DFT results

crystal & space group & system & method & remark & result & observed \\
\hline
orthorhombic zirconia (ZrO2) & Pca21 & +2% biaxial strain in the (100) plane & DFT-PBEsol & - & hole effective mass (harmonic mean over directions) 1.808 m₀; energy relative to the unstrained structure 11.46 meV per atom; avg. in-plane stress (+ = tension) 8.117 GPa & - \\
tetragonal GaBP2 & P-4m2 & - & WC & doubtful: the gap is so narrow that the bands may be inverted & hole effective mass (harmonic mean over directions) 0.234 m₀ & - \\
monoclinic Cd2TeSe & Cm & +3% uniaxial strain along [010], other dimensions held & vdW-DF-cx & - & hole effective mass (harmonic mean over directions) 0.161 m₀; energy relative to the unstrained structure 5.697 meV per atom; longitudinal stress in uniaxial tension (+) or compression (−) 1.909 GPa & - \\
β-CdH2O2 & - & +3% uniaxial strain along [11-20] & rev-vdW-DF2 & - & hole effective mass (harmonic mean over directions) 1.184 m₀; energy relative to the unstrained structure 2.052 meV per atom; longitudinal stress in uniaxial tension (+) or compression (−) 2.349 GPa & - \\
trigonal GeHfO4 & P312 & - & DFT-PBEsol & doubtful & hole effective mass (harmonic mean over directions) 2.808 m₀ & - \\
cubic cesium calcium hydride (CsCaH3) & Pm-3m & - & DFT-PBEsol & - & hole effective mass (harmonic mean over directions) 0.782 m₀ & - \\
thenardite (sodium sulfate) & - & +4.5% biaxial strain in the (001) plane & RPBE & doubtful & hole effective mass (harmonic mean over directions) 7.369 m₀ & - \\
tetragonal ScInN2 & P4/mmm & -1% uniaxial strain along [110] & DFT (LDA) & doubtful & hole effective mass (harmonic mean over directions) 0.491 m₀ & - \\
tetragonal barium stannate (BaSnO3) & I4/m & on the lattice of BaTiO3 & LDA+U & - & hole effective mass (harmonic mean over directions) 2.977 m₀ & - \\
AlTaO4 & P-4m2 & - & DFT-PBEsol & doubtful & hole effective mass (harmonic mean over directions) 1.002 m₀ & - \\
spinel manganese gallate & - & - & DFT-PBEsol & not the ground state; doubtful & hole effective mass (harmonic mean over directions) 0.794 m₀ & - \\
SnC & P63mc & +3% biaxial strain in the (0001) plane, other dimensions held & DFT-PBEsol & - & hole effective mass (harmonic mean over directions) 0.152 m₀; energy relative to the unstrained structure 28.03 meV per atom; avg. in-plane stress (+ = tension) 9.151 GPa & - \\
hexagonal Ga2AlP3 & P63mc & - & DFT-PBEsol & - & hole effective mass (harmonic mean over directions) 0.293 m₀ & - \\
trigonal InAlN2 & P3m1 & - & DFT-PBE & - & hole effective mass (harmonic mean over directions) 0.415 m₀ & - \\
cubic Mg4SnSiO8 & F-43m & - & DFT-PBEsol & doubtful & hole effective mass (harmonic mean over directions) 3.323 m₀ & - \\
trigonal SnSi3O8 & P3 & at 1.5 GPa & DFT-PBE & - & hole effective mass (harmonic mean over directions) 2.149 m₀ & - \\
tetragonal Zn5S4Te & I-4m2 & - & vdW-DF-cx & - & hole effective mass (harmonic mean over directions) 0.454 m₀ & - \\
monoclinic MgZnSi2N4 & P21 & +1.5% biaxial strain in the (001) plane & DFT-PBEsol & - & hole effective mass (harmonic mean over directions) 1.354 m₀; energy relative to the unstrained structure 4.993 meV per atom; avg. in-plane stress (+ = tension) 5.209 GPa & - \\
tetragonal BaY2Ta2O9 & I4/mmm & at 4 GPa & vdW-DF-cx & - & hole effective mass (harmonic mean over directions) 1.348 m₀ & - \\
zinc-blende InP & F-43m & - & DFT-PBEsol & - & hole effective mass (harmonic mean over directions) 0.111 m₀ & hole mass 0.64 m_e \\
tetragonal SrPbHfTiO6 & I-4 & +1% biaxial strain in the (100) plane & DFT-PBE & doubtful & hole effective mass (harmonic mean over directions) 1.108 m₀ & - \\
ferroelectric lithium niobate & - & at 1.5 GPa & DFT-PBE & - & hole effective mass (harmonic mean over directions) 1.927 m₀ & - \\
monoclinic silica (SiO2) & Cc & -4.5% uniaxial strain along [100] & DFT-PBEsol & doubtful & hole effective mass (harmonic mean over directions) 2.086 m₀ & - \\
YHF2 & P4/mmm & - & DFT-PBEsol & doubtful & hole effective mass (harmonic mean over directions) 0.764 m₀ & - \\
monoclinic Pb2SiN2Cl2 & C2/m & - & rVV10 & - & hole effective mass (harmonic mean over directions) 1.300 m₀ & - \\
KSrHfBiO6 & P42/mmc & - & LAK & - & hole effective mass (harmonic mean over directions) 1.482 m₀ & - \\
tetragonal Ba2SnTiO6 & P4mm & +4.5% shear strain between [001] and [100] & DFT (LDA) & doubtful & hole effective mass (harmonic mean over directions) 1.096 m₀ & - \\
hexagonal Ca5As3H & P63/mcm & - & DFT-PBEsol & - & hole effective mass (harmonic mean over directions) 0.173 m₀ & - \\
rhombohedral Ga3AlP4 & R3m & -1.2% biaxial strain in the (0001) plane & revTPSS & - & hole effective mass (harmonic mean over directions) 0.284 m₀ & - \\
MgZnSi2As4 & I-4 & - & DFT-r2SCAN & - & hole effective mass (harmonic mean over directions) 0.225 m₀ & - \\
LiAgCS3 & Cc & - & LAK & - & hole effective mass (harmonic mean over directions) 1.094 m₀ & - \\
tetragonal Sr2PbTiO6 & P4mm & - & DFT-PBE & - & hole effective mass (harmonic mean over directions) 1.550 m₀ & - \\